Crystal, System, Method, Remark, "Final-state energy with products adsorbed, relative to reactants at infinite separation [eV]"
"methylated amorphous SiO2 (a model of SiOCH), with 2.8 Si-CH3 and 1.4 OH per nm²", "reaction BuPO3H2 → O2P(OH)Bu* + H* (by O-H scission, opening one of the surface's Si-O bonds; BuPO3H2 = butylphosphonic acid), 1.45 nm² cell", HSE06-D3(BJ)//r²SCAN+rVV10, not checked against measurements; one patch of a glass that a learned potential made; the slab may have a lower form, -0.68